Calculated properties

* trigonal In3Al3N4P2 (space group P3m1, #156): PET-OMAD-S (machine-learned potential) mean atomic volume 16 Å³ per atom